At the MACE-MPA-0 (machine-learned potential) level, cubic MnRuRhGe [No. 216] (-3% isotropic strain within the (001) plane) shows an E(ε) − E(0) of 16.97 meV atom⁻¹ and an average in-plane stress (σxx + σyy)/2 (tensile > 0) of -5.865 GPa.
At the PET-MAD-S 1.6 (machine-learned potential) level, tetragonal Zr₃Au₂In [No. 123] (-1% strain applied along the [001] axis) shows an E(ε) − E(0) of 0.373 meV atom⁻¹ and a uniaxial stress (tension positive) of -0.622 GPa.
According to PET-OMat-S (machine-learned potential), CsMnCl3 [Pm-3m] (+1.5% biaxial strain in the (001) plane) has an E(ε) − E(0) of 1.975 meV atom⁻¹ and an average in-plane stress (σxx + σyy)/2 (tensile > 0) of 0.749 GPa.
At the r2SCAN+D3(BJ) level, HfSn3S6Se2 [P3m1] (-1.5% biaxial strain in the (10-10) plane) shows an E(ε) − E(0) of 3.189 meV atom⁻¹ and an average in-plane stress (σxx + σyy)/2 (tensile > 0) of -1.405 GPa.
According to PET-MAD-S 1.6 (machine-learned potential), Zr3NbTi2Ge4 [Amm2] (+1.6% biaxial strain in the (100) plane) has an E(ε) − E(0) of 6.623 meV atom⁻¹ and an average in-plane stress (σxx + σyy)/2 (tensile > 0) of 3.580 GPa.
According to r²SCAN, 3R-CuInO₂ (-1.5% strain applied along the [1-100] axis) has an E(ε) − E(0) of 1.482 meV atom⁻¹ and a uniaxial stress (tension positive) of -2.102 GPa.
At the r²SCAN level, CaPdPO6 [P312] (-3.6% biaxial strain in the (0001) plane, other dimensions held) shows an E(ε) − E(0) of 43.02 meV atom⁻¹ and an average in-plane stress (σxx + σyy)/2 (tensile > 0) of -18.13 GPa.
According to r2SCAN+rVV10, Hf2WS2Se4 [P3m1] (+1.2% uniaxial strain along [1-100]) has an E(ε) − E(0) of 1.221 meV atom⁻¹ and a uniaxial stress (tension positive) of 1.559 GPa.
At the SevenNet-0+D3(BJ) (machine-learned potential) level, rhombohedral CdTl₄P₄Se [No. 160] (+3.6% strain applied along the [1-100] axis) shows an E(ε) − E(0) of 4.335 meV atom⁻¹ and a uniaxial stress (tension positive) of 1.442 GPa.
At the PET-OMAD-S (machine-learned potential) level, trigonal InCuTiCl₆ [No. 149] (under biaxial strain of +1.5% in the (0001) plane, other dimensions fixed) shows an E(ε) − E(0) of 2.261 meV atom⁻¹ and an average in-plane stress (σxx + σyy)/2 (tensile > 0) of 0.926 GPa.
At the PBEsol level, rhombohedral In₂Al₅Sb₆As [No. 160] (-4.5% isotropic strain within the (0001) plane) shows an E(ε) − E(0) of 44.02 meV atom⁻¹ and an average in-plane stress (σxx + σyy)/2 (tensile > 0) of -5.535 GPa.
At the SOGGA11 level, tetragonal In₅P₂As₃ [No. 119] (+1.6% isotropic strain within the (110) plane) shows an E(ε) − E(0) of 2.225 meV atom⁻¹ and an average in-plane stress (σxx + σyy)/2 (tensile > 0) of 0.856 GPa.
At the PET-OMat-S (machine-learned potential) level, MgPbSnTe3 [P3m1] (+1.5% uniaxial strain along [0001]) shows an E(ε) − E(0) of 0.856 meV atom⁻¹ and a uniaxial stress (tension positive) of 0.577 GPa.
At the HSE06 level, hexagonal LuNi₅ [No. 191] (+2% strain applied along the [0001] axis) (remark: doubtful) shows an E(ε) − E(0) of 3.661 meV atom⁻¹ and a uniaxial stress (tension positive) of 4.237 GPa.
According to MACE-MPA-0 (machine-learned potential), hexagonal URhIn [No. 189] (+1.5% isotropic strain within the (0001) plane) has an E(ε) − E(0) of 2.105 meV atom⁻¹ and an average in-plane stress (σxx + σyy)/2 (tensile > 0) of 1.025 GPa.
At the r²SCAN level, monoclinic Zr₈Co₂N [No. 12] (+2.4% strain along [010], no Poisson relaxation) shows an E(ε) − E(0) of 6.952 meV atom⁻¹ and a uniaxial stress (tension positive) of 4.913 GPa.
According to PET-OMat-S (machine-learned potential), tetragonal Cu₈Ga [No. 139] (+1% strain applied along the [001] axis) has an E(ε) − E(0) of 0.268 meV atom⁻¹ and a uniaxial stress (tension positive) of 0.713 GPa.
At the PBEsol level, antiferrodistortive SrTiO₃ (-0.75% isotropic strain within the (110) plane) shows an E(ε) − E(0) of 1.729 meV atom⁻¹ and an average in-plane stress (σxx + σyy)/2 (tensile > 0) of -3.054 GPa.
At the vdW-DF2 level, orthorhombic ZrSPo [No. 62] (+3% strain along [100], no Poisson relaxation) shows an E(ε) − E(0) of 5.561 meV atom⁻¹ and a uniaxial stress (tension positive) of 1.930 GPa.
At the MACE-MPA-0 (machine-learned potential) level, trigonal CaSnTeO₆ [No. 149] (+1% strain applied along the [1-100] axis) shows an E(ε) − E(0) of 0.723 meV atom⁻¹ and a uniaxial stress (tension positive) of 1.657 GPa.
According to MACE-MPA-0+D3(BJ) (machine-learned potential), rhombohedral Zn₅S₃Se₂ [No. 160] (-1.5% strain applied along the [0001] axis) has an E(ε) − E(0) of 1.651 meV atom⁻¹ and a uniaxial stress (tension positive) of -1.686 GPa.
At the PBEsol level, Sn3SeTe2 [P-3m1] (+1% uniaxial strain along [0001]) shows an E(ε) − E(0) of 0.420 meV atom⁻¹ and a uniaxial stress (tension positive) of 0.468 GPa.
According to HISS+SOC, Sn4Si9C [Cm] (-0.8% uniaxial strain along [001]) has an E(ε) − E(0) of 0.715 meV atom⁻¹ and a uniaxial stress (tension positive) of -1.377 GPa.
According to PET-OMAD-S (machine-learned potential), chalcopyrite CuAlTe₂ (-1.5% isotropic strain within the (001) plane) has an E(ε) − E(0) of 2.233 meV atom⁻¹ and an average in-plane stress (σxx + σyy)/2 (tensile > 0) of -0.925 GPa.
According to MS-PBEl, lonsdaleite Ge (+3% isotropic strain within the (11-20) plane) (remark: doubtful: the result may have an error that comes from the set-up or the analysis) has an E(ε) − E(0) of 24.39 meV atom⁻¹.
At the Stillinger-Weber (force field) level, wurtzite ZnS [No. 186] (-3% isotropic strain within the (11-20) plane) shows an E(ε) − E(0) of 13.46 meV atom⁻¹ and an average in-plane stress (σxx + σyy)/2 (tensile > 0) of -4.115 GPa.
At the PBEsol level, SnS [P21/m] (+1.5% biaxial strain in the (010) plane) shows an E(ε) − E(0) of 1.708 meV atom⁻¹ and an average in-plane stress (σxx + σyy)/2 (tensile > 0) of 0.941 GPa.
At the SevenNet-l3i5 (machine-learned potential) level, trigonal MoRu₆Co₃ [No. 156] (+1% isotropic strain within the (10-10) plane) shows an E(ε) − E(0) of 2.663 meV atom⁻¹ and an average in-plane stress (σxx + σyy)/2 (tensile > 0) of 3.167 GPa.
According to PET-OMAD-S (machine-learned potential), BaMnNiP2 [I-4m2] (+4.5% shear strain between [001] and [100]) has an E(ε) − E(0) of 4.627 meV atom⁻¹ and a shear stress τ of 1.876 GPa.
According to PBEsol, monoclinic Pb₅HgS₆ [No. 12] (-1.6% isotropic strain within the (001) plane) has an E(ε) − E(0) of 3.078 meV atom⁻¹ and an average in-plane stress (σxx + σyy)/2 (tensile > 0) of -1.190 GPa.
According to SOGGA11, tetragonal BaGe₂As₂ [No. 105] (shear strain of +1.5% between the [001] and [100] directions) has an E(ε) − E(0) of 0.540 meV atom⁻¹ and a shear stress τ of 0.436 GPa.
At the MACE-MPA-0 (machine-learned potential) level, orthorhombic SrCuO₂ (+1% strain applied along the [010] axis) shows an E(ε) − E(0) of 0.528 meV atom⁻¹ and a uniaxial stress (tension positive) of 1.228 GPa.